Calculated properties

r²SCAN with HSE06 band edges gives an interstitial potassium atom (K$_{i}$) in cubic BP (using elemental reference phases for the atomic chemical potentials) (remark: a lower state may be missing; not converged with the cell's size; not checked against measurements) a formation energy (E$_{F}$ = E$_{g}$/2) of 10.89 eV and a ground-state defect charge for E$_{F}$ − E$_{V}$ = E$_{g}$/2 of 1 e.
HSE06 predicts that a scandium-for-copper substitution (ScCu) in Cu$_{2}$O [Pn-3m] (using elemental reference phases for the atomic chemical potentials) (remark: a hybrid suits this metal reservoir poorly; not checked against measurements) has a formation energy (E$_{F}$ = E$_{g}$/2) of -2.54 eV, a ground-state defect charge for E$_{F}$ − E$_{V}$ = E$_{g}$/2 of 2 e, a defect formation energy at the valence band maximum (q = +2) of -4.57 eV, a defect formation energy at the valence band maximum (q = +1) of -3.38 eV and a defect formation energy at the valence band maximum (q = 0) of -1.86 eV.